Relaxed structures from a DFT study of interstitial H near the interface of Al2O3 on Ge(001)

They can include metastable forms and reference structures, such as a clean host or a free molecule. Learned potentials proposed many of the starting structures, and made any amorphous part.

A periodic cell (Al52Ge96H5O90, charge +1), relaxed in r2SCAN:
243
Lattice="11.3521 0 0 0 11.3521 0 0.9681 0.4424 29.8057" pbc="T T T"
O 8.545 8.738 0.077
Ge 5.035 10.583 0.435
Ge 2.066 1.955 0.51
Ge 4.408 4.228 0.485
Ge 7.489 1.428 0.692
Ge 10.599 4.884 0.739
Ge 1.083 6.543 0.818
Ge 7.472 7.448 0.846
Ge 9.895 9.713 0.88
Ge 3.36 0.326 1.895
Ge 5.986 2.938 1.923
Ge 0.303 3.035 1.913
Ge 3.089 5.743 1.956
Ge 5.844 8.809 1.986
Ge 8.858 5.857 2.113
Ge 0.253 8.475 2.08
Ge 8.782 0.067 2.192
Ge 1.762 10.13 3.225
Ge 4.474 7.262 3.335
Ge 10.29 1.561 3.39
Ge 7.344 4.416 3.377
Ge 4.64 1.604 3.504
Ge 1.766 4.309 3.462
Ge 7.344 10.01 3.549
Ge 10.195 7.239 3.63
Ge 0.368 0.143 4.781
Ge 8.806 2.981 4.787
Ge 5.939 5.862 4.785
Ge 3.09 8.69 4.767
Ge 5.986 0.139 4.913
Ge 3.166 2.953 4.909
Ge 0.322 5.751 4.872
Ge 8.777 8.654 4.981
Ge 1.703 7.25 6.241
Ge 4.523 10.06 6.247
Ge 1.738 1.528 6.291
Ge 7.42 1.572 6.278
Ge 4.563 4.436 6.26
Ge 10.222 4.367 6.258
Ge 7.348 7.207 6.31
Ge 10.258 10.115 6.257
Ge 8.842 0.163 7.695
Ge 0.283 2.959 7.674
Ge 5.979 2.999 7.673
Ge 3.133 5.841 7.669
Ge 8.809 5.788 7.678
Ge 0.279 8.652 7.671
Ge 5.938 8.661 7.683
Ge 3.144 11.461 7.698
Ge 4.563 1.555 9.101
Ge 10.241 1.569 9.125
Ge 1.705 4.402 9.087
Ge 7.41 4.381 9.101
Ge 4.535 7.248 9.098
Ge 10.209 7.226 9.109
Ge 1.704 10.058 9.084
Ge 7.385 10.079 9.091
Ge 6.006 0.167 10.539
Ge 3.091 2.942 10.509
Ge 8.805 2.966 10.534
Ge 5.988 5.83 10.46
Ge 11.648 5.816 10.536
Ge 3.098 8.646 10.498
Ge 8.782 8.648 10.525
Ge 11.673 11.494 10.494
Ge 4.56 4.401 11.815
Ge 10.248 4.35 11.946
Ge 4.507 10.084 11.87
Ge 10.226 10.116 11.876
Ge 1.682 1.523 12
Ge 7.434 1.566 12.012
Ge 7.347 7.217 11.951
Ge 1.697 7.273 11.968
Ge 5.932 3.048 13.301
Ge 3.173 5.781 13.251
Ge 8.821 5.779 13.32
Ge 5.868 8.674 13.299
Ge 11.618 8.768 13.341
Ge 3.135 11.437 13.39
Ge 8.944 11.509 13.408
Ge 11.548 2.866 13.452
Ge 1.798 4.312 14.631
Ge 7.346 10.096 14.606
Ge 4.646 1.502 14.716
Ge 10.192 7.306 14.673
Ge 7.448 4.322 14.777
Ge 4.475 7.212 14.75
Ge 1.635 10.148 14.91
Ge 10.123 1.612 15.137
Ge 11.765 5.882 15.818
Ge 6.443 0.509 15.973
Ge 6.253 6.053 15.987
Ge 8.561 8.575 16.016
Ge 3.106 2.798 16.095
Ge 2.779 8.364 16.15
Ge 7.955 2.465 16.35
Ge 0.555 0.42 16.555
O 7.463 7.238 16.694
O 1.51 7.041 16.828
H 11.029 5.199 16.986
O 1.764 1.89 17.073
O 6.358 3.176 17.393
O 9.121 9.485 17.378
H 5.936 11.532 17.364
O 3.576 9.156 17.464
O 3.56 3.544 17.656
O 5.753 5.864 17.726
O 8.681 2.317 18.056
O 11.688 11.013 18.096
O 6.493 9.178 18.181
Al 5.213 4.236 18.389
Al 1.806 3.081 18.548
Al 6.605 7.366 18.492
Al 0.983 6.743 18.575
Al 4.8 9.231 18.653
O 1.613 5.03 18.796
Al 7.024 2.437 18.959
O 11.385 2.998 18.981
Al 8.363 9.382 18.971
O 5.754 1.3 19.22
O 1.259 8.318 19.17
O 10.735 6.207 19.325
O 8.095 7.605 19.44
Al 11.694 9.77 19.367
Al 9.833 2.194 19.529
O 5.048 7.719 19.548
O 6.582 3.964 19.777
O 4.322 4.812 19.835
O 10.056 9.154 19.84
O 4.48 10.41 19.935
Al 11.159 4.549 19.982
O 7.673 10.59 20.122
O 2.488 2.961 20.207
Al 6.019 11.345 20.241
O 8.067 1.871 20.337
Al 2.631 4.841 20.297
Al 9.783 7.42 20.328
O 10.235 0.689 20.584
O 9.698 3.75 20.616
O 1.367 10.677 20.693
O 2.786 6.535 20.955
Al 5.566 4.464 21.143
Al 4.307 7.38 21.097
Al 3.106 10.455 21.077
O 0.99 4.876 21.282
H 7.075 8.924 21.27
Al 8.528 0.356 21.39
Al 11.62 0.424 21.648
Al 8.329 3.176 21.555
O 5.56 6.219 21.703
O 11.145 7.376 21.732
O 8.788 6.877 21.806
Al 2.705 2.366 21.876
Al 1.307 6.519 21.919
O 3.456 0.628 22.018
O 3.584 8.922 21.955
O 6.302 11.568 22.019
O 4.562 3.315 22.073
O 6.644 8.598 22.083
O 0.964 1.878 22.323
O 7.243 4.338 22.341
Al 7.102 6.824 22.288
O 8.761 1.759 22.568
O 8.554 10.416 22.738
Al 4.91 0.6 23.066
Al 10.02 7.091 23.072
O 11.31 10.879 23.159
Al 6.864 9.972 23.267
O 2.572 3.235 23.494
O 1.758 6.627 23.551
Al 3.868 9.036 23.741
Al 4.288 3.455 23.829
O 5.135 10.345 23.815
O 7.386 6.454 23.984
Al 9.827 10.269 24.03
Al 0.895 2.683 24.061
Al 7.111 4.582 24.143
O 10.396 5.783 24.239
O 9.985 8.451 24.184
O 4.836 1.821 24.318
Al 8.865 1.86 24.284
O 10.305 2.893 24.441
O 4.516 7.594 24.353
O 5.305 4.773 24.531
O 7.37 2.783 24.592
O 2.615 9.995 24.621
Al 1.082 10.912 24.565
Al 12.152 5.911 24.725
O 7.152 9.138 24.893
O 9.035 11.597 25.01
O 1.338 1.228 25.061
O 0.883 4.23 25.19
Al 9.952 4.4 25.41
Al 4.919 6.345 25.449
Al 7.66 7.471 25.411
O 11.212 10.072 25.565
O 8.17 4.724 25.695
Al 10.729 8.247 25.951
Al 5.183 1.469 26.069
O 12.041 6.983 26.125
O 6.59 11.726 26.188
O 3.737 0.561 26.449
Al 7.312 3.254 26.368
O 9.064 7.638 26.437
Al 6.446 9.975 26.36
Al 3.262 10.129 26.37
O 6.352 6.885 26.487
O 2.788 3.09 26.652
O 3.778 5.875 26.71
Al 2.146 1.435 26.782
O 5.658 2.983 26.828
Al 8.412 11.693 26.756
O 8.515 2.157 26.946
Al 0.93 3.832 26.967
O 2.779 8.49 26.954
O 4.89 9.59 26.976
O 10.468 4.054 27.063
O 1.707 10.954 27.219
Al 2.157 6.823 27.277
O 7.948 9.971 27.365
Al 11.28 10.578 27.45
O 11.955 2.163 27.498
Al 3.488 4.341 27.614
O 10.005 11.751 27.581
O 10.742 8.909 27.655
Al 10.159 2.28 27.788
O 1.794 5.082 27.866
Al 9.015 8.666 27.989
Al 6.411 6.815 28.3
Al 3.887 8.598 28.449
O 6.247 5.172 28.867
O 8.014 7.452 28.914
H 5.548 10.539 28.892
O 2.636 1.351 28.963
O 2.55 7.325 28.975
Al 2.148 11.032 28.999
O 5.257 7.779 29.08
H 10.987 5.069 29.168
O 11.783 10.8 29.307
O 3.968 3.766 29.363
O 9.632 2.599 29.451
O 3.307 9.911 29.457
O 7.332 0.754 29.66

A periodic cell (Al52Ge96H5O90, net moment 1 μB), relaxed in r2SCAN:
243
Lattice="11.3521 0 0 0 11.3521 0 0.9681 0.4424 29.8057" pbc="T T T"
O 8.559 8.783 0.085
Ge 5.068 10.604 0.446
Ge 2.112 1.987 0.497
Ge 4.438 4.249 0.474
Ge 7.523 1.439 0.711
Ge 10.62 4.896 0.736
Ge 1.1 6.556 0.816
Ge 7.497 7.481 0.856
Ge 9.921 9.744 0.888
Ge 3.377 0.341 1.883
Ge 0.324 3.034 1.89
Ge 6.005 2.952 1.92
Ge 3.108 5.752 1.95
Ge 5.86 8.824 1.996
Ge 8.875 5.869 2.104
Ge 0.273 8.49 2.079
Ge 8.803 0.078 2.217
Ge 1.788 10.143 3.225
Ge 4.493 7.269 3.334
Ge 10.321 1.574 3.391
Ge 1.78 4.311 3.449
Ge 7.364 4.428 3.373
Ge 4.659 1.611 3.501
Ge 10.213 7.248 3.625
Ge 7.36 10.015 3.563
Ge 0.386 0.144 4.777
Ge 8.819 2.981 4.775
Ge 5.951 5.862 4.781
Ge 3.098 8.686 4.758
Ge 5.998 0.144 4.918
Ge 3.176 2.956 4.901
Ge 0.337 5.752 4.865
Ge 8.792 8.653 4.986
Ge 1.719 7.25 6.237
Ge 4.532 10.054 6.243
Ge 1.753 1.527 6.291
Ge 7.439 1.579 6.277
Ge 4.572 4.438 6.253
Ge 10.233 4.363 6.251
Ge 7.359 7.203 6.311
Ge 10.275 10.119 6.255
Ge 8.847 0.152 7.689
Ge 0.292 2.952 7.675
Ge 5.978 2.993 7.658
Ge 3.133 5.828 7.662
Ge 8.814 5.773 7.676
Ge 0.282 8.639 7.656
Ge 5.943 8.653 7.685
Ge 3.152 11.452 7.696
Ge 4.577 1.547 9.093
Ge 10.245 1.556 9.124
Ge 1.716 4.393 9.091
Ge 7.399 4.372 9.096
Ge 4.536 7.233 9.095
Ge 10.219 7.212 9.097
Ge 1.703 10.043 9.073
Ge 7.396 10.069 9.093
Ge 3.1 2.918 10.499
Ge 8.785 2.944 10.523
Ge 5.984 5.819 10.468
Ge 11.638 5.794 10.529
Ge 3.091 8.629 10.49
Ge 8.774 8.607 10.51
Ge 6.003 11.502 10.53
Ge 11.674 11.472 10.493
Ge 4.57 4.369 11.823
Ge 10.201 4.35 11.929
Ge 4.5 10.074 11.859
Ge 10.226 10.066 11.854
Ge 1.699 1.501 11.991
Ge 7.422 1.543 12.018
Ge 1.69 7.25 11.96
Ge 7.344 7.202 11.97
Ge 3.162 5.749 13.237
Ge 5.937 3.027 13.338
Ge 5.845 8.662 13.286
Ge 11.604 8.727 13.345
Ge 11.518 2.846 13.373
Ge 8.771 5.728 13.353
Ge 3.14 11.411 13.394
Ge 8.896 11.411 13.375
Ge 1.717 4.297 14.571
Ge 4.644 1.479 14.748
Ge 4.484 7.176 14.728
Ge 10.158 7.274 14.672
Ge 7.291 10.072 14.653
Ge 7.463 4.236 14.872
Ge 1.672 10.073 14.904
Ge 10.238 1.431 15.017
Ge 11.706 5.838 15.825
Ge 6.482 0.557 16.019
Ge 2.95 2.726 15.993
Ge 6.254 6.022 15.977
Ge 8.53 8.534 16.032
Ge 8.283 2.306 16.22
Ge 2.772 8.28 16.159
Ge 0.581 0.298 16.553
O 7.469 7.169 16.731
O 1.45 6.993 16.84
H 10.989 5.124 16.986
O 1.694 1.812 17.062
O 9.092 9.453 17.387
H 6.016 11.586 17.428
O 3.319 3.609 17.521
O 3.515 9.091 17.492
O 6.156 3.349 17.564
O 5.567 5.96 17.67
O 8.658 2.426 17.984
Al 4.874 4.328 18.134
O 6.433 9.147 18.141
O 11.649 10.96 18.112
Al 1.739 3.068 18.531
Al 6.559 7.363 18.495
Al 0.935 6.725 18.587
Al 4.755 9.2 18.663
O 1.589 5.037 18.826
Al 6.944 2.524 18.934
O 11.352 2.994 18.974
Al 8.344 9.359 18.986
O 1.243 8.281 19.21
O 5.702 1.349 19.256
O 10.696 6.191 19.337
O 8.054 7.591 19.45
Al 11.678 9.735 19.4
Al 9.793 2.19 19.536
O 5.038 7.717 19.599
O 4.331 4.72 19.748
O 10.035 9.13 19.852
O 4.449 10.411 19.914
Al 11.119 4.537 20.007
O 7.637 10.569 20.095
O 8.108 1.787 20.187
O 2.468 2.945 20.189
O 6.844 3.858 20.191
Al 6 11.349 20.207
Al 2.616 4.814 20.303
Al 9.76 7.405 20.349
O 10.235 0.684 20.616
O 9.667 3.735 20.603
O 1.357 10.662 20.703
O 2.843 6.471 21.007
Al 5.48 4.454 21.09
Al 3.1 10.457 21.078
Al 4.338 7.389 21.171
O 0.978 4.865 21.29
H 7.02 8.718 21.284
Al 8.488 0.386 21.351
Al 8.134 3.287 21.394
Al 11.615 0.415 21.657
O 5.541 6.15 21.697
O 11.164 7.372 21.743
O 8.804 6.892 21.831
Al 2.685 2.361 21.878
Al 1.322 6.503 21.93
O 3.443 0.632 22.02
O 3.565 8.927 21.966
O 6.266 11.534 21.985
O 4.523 3.348 22.069
O 6.619 8.464 22.134
O 0.956 1.875 22.323
Al 7.147 6.569 22.335
O 8.543 1.85 22.487
O 7.426 4.56 22.505
O 8.531 10.439 22.719
Al 4.909 0.593 23.058
Al 10.033 7.114 23.088
Al 6.849 9.919 23.22
O 11.299 10.887 23.17
O 2.558 3.238 23.496
O 1.758 6.62 23.566
Al 4.277 3.482 23.835
Al 3.854 9.05 23.751
O 5.129 10.341 23.808
Al 9.794 10.3 24.021
Al 0.873 2.691 24.056
O 7.361 6.497 24.081
Al 8.809 1.908 24.187
O 9.987 8.483 24.19
O 4.845 1.842 24.291
Al 7.14 4.619 24.255
O 10.388 5.811 24.27
O 4.494 7.603 24.35
O 10.277 2.902 24.4
O 5.301 4.788 24.555
O 2.606 10.013 24.626
Al 1.069 10.926 24.573
O 7.355 2.81 24.668
Al 12.142 5.925 24.743
O 7.161 9.195 24.901
O 9.031 11.667 24.977
O 1.323 1.244 25.065
O 0.856 4.234 25.189
Al 9.959 4.394 25.416
Al 7.661 7.545 25.442
Al 4.942 6.377 25.452
O 11.21 10.094 25.582
O 8.188 4.732 25.784
Al 10.737 8.277 25.965
Al 5.187 1.509 26.05
O 12.05 7.006 26.137
O 6.595 0.424 26.189
O 3.746 0.585 26.419
Al 7.314 3.267 26.444
Al 6.455 10.03 26.363
Al 3.274 10.151 26.371
O 6.352 6.945 26.514
O 9.072 7.691 26.457
O 2.799 3.107 26.615
O 3.803 5.896 26.711
Al 8.428 11.743 26.741
Al 2.159 1.452 26.773
O 5.629 3.023 26.847
O 2.805 8.504 26.948
Al 0.948 3.839 26.97
O 4.904 9.628 26.986
O 8.49 2.178 27.066
O 10.484 4.041 27.067
O 1.729 10.972 27.224
Al 2.181 6.835 27.275
O 7.964 10.023 27.362
O 11.987 2.177 27.521
Al 11.301 10.602 27.455
O 10.032 0.428 27.551
Al 3.532 4.341 27.581
O 10.763 8.936 27.675
Al 10.181 2.292 27.815
O 1.824 5.089 27.85
Al 9.028 8.72 28.003
Al 6.426 6.854 28.317
Al 3.896 8.62 28.453
O 2.688 1.377 28.948
O 6.302 5.203 28.873
O 8.023 7.506 28.924
H 5.585 10.545 28.907
O 2.554 7.35 28.971
Al 2.169 11.067 29.005
O 5.257 7.796 29.1
H 11.014 5.097 29.159
O 4.007 3.797 29.333
O 11.8 10.846 29.313
O 9.707 2.591 29.499
O 3.315 9.933 29.459
O 7.373 0.764 29.671

A periodic cell (Al52Ge96H5O90, net moment 1 μB), relaxed in r2SCAN:
243
Lattice="11.3521 0 0 0 11.3521 0 0.9681 0.4424 29.8057" pbc="T T T"
O 8.532 8.753 0.058
Ge 5.037 10.586 0.429
Ge 2.08 1.975 0.504
Ge 4.408 4.246 0.475
Ge 7.469 1.434 0.675
Ge 10.598 4.888 0.753
Ge 1.079 6.549 0.83
Ge 7.47 7.455 0.841
Ge 9.878 9.72 0.888
Ge 3.349 0.324 1.872
Ge 5.972 2.944 1.916
Ge 0.302 3.024 1.902
Ge 3.086 5.745 1.964
Ge 5.839 8.811 1.982
Ge 8.849 5.861 2.111
Ge 0.243 8.485 2.085
Ge 8.771 0.085 2.187
Ge 1.764 10.136 3.23
Ge 4.474 7.266 3.34
Ge 10.291 1.567 3.392
Ge 7.338 4.417 3.372
Ge 4.628 1.601 3.494
Ge 1.759 4.305 3.46
Ge 7.338 10.018 3.546
Ge 10.188 7.243 3.631
Ge 0.361 0.141 4.779
Ge 8.794 2.977 4.779
Ge 5.934 5.858 4.785
Ge 3.077 8.682 4.764
Ge 5.975 0.141 4.912
Ge 3.16 2.951 4.906
Ge 0.317 5.752 4.872
Ge 8.773 8.663 4.982
Ge 1.703 7.249 6.246
Ge 4.513 10.057 6.246
Ge 1.732 1.528 6.293
Ge 7.416 1.575 6.278
Ge 4.559 4.434 6.26
Ge 10.211 4.365 6.254
Ge 7.343 7.209 6.309
Ge 10.258 10.119 6.263
Ge 8.832 0.16 7.692
Ge 0.275 2.96 7.677
Ge 5.969 2.993 7.669
Ge 3.123 5.83 7.666
Ge 8.803 5.789 7.681
Ge 0.273 8.646 7.668
Ge 5.931 8.661 7.687
Ge 3.138 11.459 7.702
Ge 4.56 1.556 9.106
Ge 10.233 1.564 9.128
Ge 1.702 4.402 9.092
Ge 7.399 4.378 9.101
Ge 4.527 7.24 9.097
Ge 10.207 7.227 9.112
Ge 1.695 10.054 9.087
Ge 7.384 10.081 9.097
Ge 5.998 0.163 10.54
Ge 3.077 2.93 10.504
Ge 8.798 2.965 10.537
Ge 5.979 5.826 10.464
Ge 11.639 5.812 10.537
Ge 3.092 8.641 10.5
Ge 8.774 8.642 10.525
Ge 11.665 11.489 10.503
Ge 4.549 4.39 11.814
Ge 4.505 10.08 11.876
Ge 10.216 10.11 11.887
Ge 1.678 1.524 12.007
Ge 7.427 1.562 12.016
Ge 10.242 4.35 11.951
Ge 7.342 7.216 11.954
Ge 1.687 7.271 11.973
Ge 5.925 3.045 13.307
Ge 3.162 5.772 13.251
Ge 8.807 5.771 13.32
Ge 5.86 8.662 13.3
Ge 11.613 8.765 13.359
Ge 3.124 11.427 13.387
Ge 8.931 11.504 13.42
Ge 11.532 2.858 13.453
Ge 1.783 4.307 14.632
Ge 7.335 10.085 14.617
Ge 4.639 1.489 14.715
Ge 4.464 7.206 14.748
Ge 10.179 7.293 14.679
Ge 7.449 4.314 14.788
Ge 1.644 10.15 14.928
Ge 10.119 1.614 15.15
Ge 11.744 5.868 15.828
Ge 6.423 0.491 15.989
Ge 6.243 6.051 15.978
Ge 8.559 8.57 16.028
Ge 3.092 2.785 16.085
Ge 2.778 8.353 16.156
Ge 7.953 2.44 16.351
Ge 0.556 0.421 16.567
O 7.429 7.254 16.692
O 1.477 7.049 16.833
H 11.029 5.184 17.008
O 1.77 1.886 17.093
O 6.339 3.104 17.402
O 9.123 9.46 17.406
H 5.888 11.486 17.365
O 3.586 9.104 17.49
O 3.559 3.548 17.643
O 5.763 5.839 17.718
O 8.7 2.33 18.06
O 11.686 11.005 18.108
O 6.505 9.173 18.251
Al 5.236 4.217 18.381
Al 6.61 7.331 18.52
Al 1.859 3.124 18.55
Al 0.982 6.758 18.571
Al 4.797 9.178 18.692
O 1.665 5.083 18.832
Al 7.036 2.419 18.975
O 11.426 3.059 18.963
Al 8.323 9.361 18.983
O 1.235 8.318 19.212
O 5.792 1.282 19.345
O 10.746 6.202 19.328
O 8.142 7.559 19.396
Al 11.681 9.781 19.388
Al 9.884 2.257 19.493
O 5.067 7.669 19.569
O 6.625 3.969 19.737
O 4.364 4.764 19.83
O 10.037 9.18 19.906
Al 11.236 4.58 20.013
O 4.473 10.373 19.961
O 7.733 10.653 20.103
O 2.499 2.995 20.219
O 8.133 1.92 20.337
Al 2.704 4.907 20.326
Al 9.789 7.418 20.311
Al 6.031 11.263 20.288
O 10.295 0.727 20.544
O 9.796 3.751 20.677
O 1.362 10.692 20.703
Al 5.625 4.427 21.125
O 2.944 6.56 21.069
Al 3.095 10.459 21.095
Al 4.496 7.468 21.235
Al 8.607 0.407 21.262
O 1.067 4.944 21.303
Al 8.43 3.148 21.601
Al 11.65 0.458 21.65
O 5.639 6.129 21.708
O 11.167 7.355 21.715
O 8.772 7.066 21.835
Al 2.748 2.394 21.868
Al 1.396 6.597 21.922
O 3.455 0.642 22.023
O 3.501 8.962 22.006
H 8.815 9.49 22.018
O 4.603 3.283 22.071
O 6.293 8.529 22.107
O 6.284 11.442 22.101
O 0.989 1.906 22.328
O 7.305 4.258 22.336
Al 7.065 6.97 22.287
O 8.795 1.651 22.571
O 8.634 10.246 22.604
Al 4.875 0.582 23.107
Al 10.055 7.084 23.06
Al 6.621 9.845 23.187
O 11.304 10.912 23.164
O 2.599 3.264 23.489
O 1.718 6.73 23.586
Al 4.318 3.456 23.82
Al 3.77 9.012 23.777
O 5.014 10.345 23.907
Al 0.923 2.703 24.05
O 7.402 6.453 23.956
Al 7.121 4.596 24.097
Al 9.892 10.248 24.095
O 10.394 5.774 24.223
O 10.024 8.446 24.174
O 4.821 1.819 24.338
Al 8.849 1.841 24.292
O 10.291 2.886 24.411
O 4.443 7.573 24.373
O 7.357 2.773 24.549
O 5.32 4.773 24.53
Al 1.073 10.949 24.584
Al 12.147 5.921 24.722
O 2.549 9.987 24.664
O 7.127 9.137 24.834
O 8.967 11.534 24.938
O 1.34 1.257 25.068
O 0.882 4.235 25.173
Al 9.94 4.391 25.381
Al 7.644 7.47 25.382
Al 4.906 6.334 25.45
O 11.18 10.096 25.56
O 8.164 4.715 25.662
Al 10.724 8.233 25.958
Al 5.168 1.464 26.083
O 12.02 6.973 26.137
O 6.571 11.718 26.182
Al 7.304 3.246 26.317
Al 6.414 9.964 26.312
O 9.05 7.647 26.41
Al 3.238 10.135 26.388
O 3.721 0.565 26.471
O 6.345 6.891 26.47
O 2.77 3.102 26.663
O 3.765 5.88 26.716
Al 8.382 11.667 26.727
Al 2.139 1.448 26.815
O 8.535 2.138 26.829
O 5.673 2.969 26.825
Al 0.911 3.837 26.958
O 10.452 4.055 27.032
O 2.746 8.497 26.966
O 4.87 9.579 26.957
O 1.68 10.965 27.222
Al 2.139 6.83 27.286
O 7.925 9.951 27.32
O 11.929 2.167 27.491
Al 11.263 10.582 27.471
O 9.974 11.741 27.549
Al 3.454 4.362 27.626
O 10.729 8.909 27.645
Al 10.135 2.279 27.752
O 1.763 5.093 27.857
Al 8.997 8.668 27.977
Al 6.409 6.821 28.289
Al 3.874 8.596 28.448
O 2.617 1.371 28.949
O 6.259 5.182 28.86
O 8.011 7.456 28.901
H 5.556 10.52 28.892
O 2.554 7.315 28.981
Al 2.132 11.049 29.009
O 5.254 7.785 29.063
H 10.989 5.083 29.179
O 3.968 3.797 29.333
O 11.763 10.811 29.305
O 9.573 2.609 29.392
O 3.293 9.921 29.436
O 7.336 0.747 29.628
